Formula  Space group  Theory  Magnitude of the Na quadrupole coupling constant [MHz]  Na NQR frequency ν_NQR (highest line) [MHz]  Main component Vzz of the EFG tensor at Be [×10²¹ V/m²]  Quadrupole asymmetry parameter for beryllium  Magnitude of the Be quadrupole coupling constant [MHz]  Be NQR frequency ν_NQR (highest line) [MHz]
monoclinic KNaBeBr4  P21/m, No. 11  r2SCAN+rVV10  0.974  0.514  -0.046  0.51  0.059  0.031